the fcc Ir(111) / L12 Al3Sc(111) junction, listed from the bottom up, matched at 13:3 surface cells, strained by up to 1.1%, each crystal's close-packed rows turned from the last one's by 16° by PBEsol (remark: the same calculation in r2SCAN missed its lab check; an idealized interface) -> work of adhesion (between the lower Ir and the upper Al3Sc) 4.39 J/m²
HfN in Fm-3m, Ni migration by the vacancy mechanism, on N's site, paired with a vacancy of N by optB86b-vdW on r²SCAN geometries (remark: not checked against measurements; activation energies built on it missed their lab check) -> migration barrier (in all three dimensions) 3.14 eV, top of the highest hop in which the guest moves (above the lowest guest-vacancy pair) 3.14 eV
indium gallium zinc oxide in R3m, B substitutional on Ga, 1×10²⁰ cm⁻³ of off-center boron in the +2 charge state, ordered host model, no scattering by free electrons or holes, mean over crystal directions by PBEsol (partly with r²SCAN force constants) + T-matrix and Boltzmann transport (remark: the same calculation in r2SCAN missed its lab check on dopants that give free carriers; the defect's scattering is probably a little low; the real, disordered material conducts heat much less well) -> lattice thermal conductivity at 200 K 23.5 W/(m K), lattice thermal conductivity at 400 K 12.0 W/(m K), lattice thermal conductivity at 600 K 8.13 W/(m K)
isolated GaN(11-20) slab of 10 cation planes built from the P6_3mc wurtzite phase, 3 H2O adsorbed on each surface per 29 Å² cell by r²SCAN on r²SCAN+rVV10 geometries (remark: not checked against measurements) -> energy relative to the bulk wurtzite (P63mc) phase and free H2O at 0 K -209.0 meV per cation
AuAl2 in Fm-3m, C trapped at a vacancy of Au, C next to 6 Al, including the vacancy's formation, C taken from CH4 with release of H2, removed Au referred to the pure element by r²SCAN+rVV10 on rescaled r²SCAN geometries (remark: not checked against measurements) -> solution energy (without zero-point energy) 4.76 eV, solution energy (with zero-point energy from r2SCAN) 4.14 eV
sinoite (disilicon dinitride oxide), complex of a vacant O site and a F substitutional on O, defect charge of -1 by r2SCAN -> Bader charge of Si (one atom 1.4 Å from the defect's centre) 2.55 e, Bader charge of Si (one atom 1.6 Å from the defect's centre) 2.15 e, Bader charge of N (one atom 2.2 Å from the defect's centre) -2.26 e, Bader charge of N (one atom 2.5 Å from the defect's centre) -2.30 e, Bader charge of Si (one atom 2.6 Å from the defect's centre) 2.33 e, Bader charge of N (one atom 2.6 Å from the defect's centre) -2.28 e
hydroxylated α-Al2O3(0001) (15.3 bridging OH/nm²), C atom (in C9H21O3Ti; bonded to H, O and 2 C; one of 3 alike) of the adsorbed product of the step O-H* + Ti(OiPr)4 → O-Ti(OiPr)3* + iPrOH, adsorbate coverage of 0.73 per nm² by r²SCAN on r²SCAN+rVV10 geometries (remark: the product may have lower forms) -> Bader charge of C (ground state) 0.58 e, Bader charge of C (with the core hole, counting its charge) -0.53 e, adsorbate's gain of Bader electrons with the core hole (which overstates the charge transfer) 0.15, range of the initial-state C 1s shifts over the like atoms (highest less lowest) 0.11 eV
cristobalite-like germanium diselenide in I-42d, C substitutional on Se, each chemical potential set to the energy per atom of the pure element by HSE06 (remark: not checked against measurements) -> formation energy with Fermi level in mid gap 4.26 eV, most stable charge with Fermi level in mid gap -1 e, formation energy with Fermi level at valence band top (charge 0) 4.83 eV, formation energy with Fermi level at valence band top (charge -1) 5.50 eV, formation energy with Fermi level at valence band top (charge -2) 7.12 eV
B1-phase AlN with Ca occupying 12.5% and Si occupying 12.5% of cation sites, zero stress, one Al36Ca6Si6N48 special quasirandom structure (SQS) by LDA (remark: not checked against measurements) -> lattice constant a 4.109 Å
a-InGaZnO (In:Ga:Zn = 3:1:2), In atom (bonded to 6 O; 3.56 Å from the defect) at an O vacancy (charge +2; the missing O was bonded to 3 In and 1 Ga; nearest metals Ga at 2.2 Å, In at 2.3 Å, In at 2.4 Å, In at 2.5 Å and Zn at 3.2 Å) by HSE06 on r²SCAN geometries (remark: such values missed their lab check, which had only other elements; a learned potential made the glass) -> quadrupole coupling C_Q of ¹¹⁵In 204 MHz
perovskite SrTiO3 with 1 Ba for Sr in 4 formula units, (001) film at +2% biaxial strain, space group Pmm2 by r²SCAN+rVV10 (remark: not checked against measurements; functionals give different space groups; for one orientation of the dopants) -> effective coordination number of Sr 11.6, largest displacement of Sr from its ideal site 0.16 Å, mean bond length of Ti 1.941 Å, shortest bond of Ti 1.864 Å, effective coordination number of Ti 5.3, largest displacement of Ti from its ideal site 0.19 Å
alpha-GeTe in R3m, I on Te's site by HSE06 + a hydrogenic model with r²SCAN's band mass (remark: spin-orbit coupling matters here, and is left out; this method missed its lab check) -> transition level above valence band (+1/0) 0.73 eV, transition level below conduction band (+1/0) 0.00 eV
gaseous ZnEt2(AsH3) by PBE0-D3(BJ) -> dipole moment 0.78 D, HOMO energy -6.41 eV, calculated HOMO-LUMO gap 5.89 eV, zero-point energy 397.8 kJ/mol, standard entropy at 298 K 484 J/(mol K), harmonic wavenumber of the strongest infrared band 3021 cm-1
oxygen vacancy in TiN(001)/amorphous ZrO2/TiN(001) capacitor stack with 5.2 nm⁻² of additional oxygen, 1.9 Å from the terminating plane of the electrode at interface 1, local bonding 1 Ti + 2 Zr, density per area 8.6×10¹³ cm⁻² by LAK (remark: one site in one model; only metastable here) -> number of Bader electrons that the electrode gains from the defect 0.83
amorphous Si3N4 with 4.3×10¹⁴ cm⁻² NH2 and 4.3×10¹⁴ cm⁻² NH, reaction N-H* + MoOF4 → N-MoOF3* + HF, 1.16 nm² surface unit cell, gas-phase pressure of 10 Pa by transition-state theory on rev-vdW-DF2//r²SCAN+rVV10 (remark: this method missed its lab check on sticking probabilities; an electron probably moves on adsorption; its edge-sharing tetrahedra may be unusually reactive; one patch of a glass that a learned potential made; the slab has a lower form; with estimated vibrations) -> log10 of the net rate per site in s⁻¹, ignoring competing reactions (150 °C) 4.2, log10 of the net rate per site in s⁻¹, ignoring competing reactions (250 °C) 4.2, log10 of the net rate per site in s⁻¹, ignoring competing reactions (350 °C) 4.1, log10 of the net rate per site in s⁻¹, ignoring competing reactions (450 °C) 4.0
CCHCHCHC on Al/Ir-terminated IrAl(110) by rev-vdW-DF2 (remark: this method missed its lab check) -> formation energy (against CH4(g) and H2(g)) 5.67 eV
a-InGaZnO (In:Ga:Zn = 1:3:6), In atom (bonded to 5 O; 3.85 Å from the defect) at an O vacancy (charge +2; the missing O was bonded to 1 Ga and 3 Zn; nearest metals Zn at 2.2 Å, Ga at 2.5 Å, Zn at 2.6 Å, Zn at 2.7 Å and Zn at 3.4 Å) by HSE06 on r²SCAN geometries (remark: such values missed their lab check, which had only other elements; a learned potential made the glass; the sign means little, as η is near 1) -> quadrupole coupling C_Q of ¹¹⁵In 209 MHz
zinc selenide in F-43m, Cd_Zn at the ISF on the (111) plane, defect charge of 0 by HSE06 on r²SCAN geometries (remark: not checked against measurements) -> segregation energy (on the site nearest the fault plane, negative if bound) -0.017 eV
O site occupied by C in a stack of amorphous SiO2 between two Ru(0001) contacts with an extra 1.1 O per nm², in amorphous SiO2, 9.2 Å from the outermost electrode layer at interface 1, site with 2 Si nearest neighbours, areal density 10.5×10¹³ cm⁻² by LAK (remark: one site in one model; includes a wider rearrangement of the stack; not checked against measurements) -> formation energy at the electrode's Fermi level (against graphite and O2 molecules) 7.68 eV
clean (-111) face of ZrO2 in the monoclinic phase, S atom (in SH; bonded to H, and to Zr of the surface) of reacted H2S (split into SH (on Zr) and H (on O)), adsorbate coverage of 0.75 per nm² by r²SCAN on r²SCAN+rVV10 geometries (remark: other products may be lower) -> Bader charge of S (ground state) -0.58 e, Bader charge of S (with the core hole, counting its charge) -0.34 e, adsorbate's gain of Bader electrons with the core hole (which overstates the charge transfer) 0.31
Ni2MgLa2 in P4/mbm, crystal structure from r2SCAN by LAK + Boltzmann transport with a constant relaxation time (remark: the same calculation in r2SCAN missed its lab check on Hall coefficients for a constant mean free path) -> ordinary weak-field Hall coefficient at 295 K (negative if electron-like) (field along a) -1.10 ×10⁻¹⁰ m³/C, ordinary weak-field Hall coefficient at 295 K (negative if electron-like) (field along c) -1.01 ×10⁻¹⁰ m³/C, ordinary weak-field Hall coefficient at 295 K (negative if electron-like) (averaged over directions) -1.07 ×10⁻¹⁰ m³/C
reaction La(SiH3)Cl2(g) + e⁻ → La(SiH3)Cl⁺(g) + Cl⁻(g) + e⁻ by ωB97M-V//ωB97X-D3(BJ) (remark: not checked against measurements) -> thermochemical threshold energy at 0 K 7.51 eV
ditantalum silicide in I4/mcm, vacant Ta site by r2SCAN (remark: this method missed its lab check on diffusion in compounds) -> effective formation energy (stoichiometric crystal at 300 °C) 2.74 eV
amorphous-like RuO2 layer on Ru(0001) with 3.8 surface OH per nm² (modelling Ru's native oxide), reaction HfCl4 → HfCl3* + Cl* at a full inhibitor layer of aniline (bound by aniline + OH* → C6H6N* + H2O; 3.8 per nm²), less one molecule per cell,, 1.57 nm² surface unit cell, gas-phase pressure of 10 Pa by transition-state theory on optB88-vdW//r²SCAN+rVV10 (remark: not checked against measurements; an upper limit; its electronic state is in doubt; one patch of a glass that a learned potential made; with estimated vibrations) -> log10 of the reaction probability per collision (250 °C) 0.0